According to rev-vdW-DF2, ordered ZrSe₀.₅Te₁.₅ (P3m1) (on the lattice of Mo2SeTe3) has a mean nearest-neighbour distance of 2.799 Å and a Zr-site bond length averaged over the 6 nearest neighbours of 2.823 Å.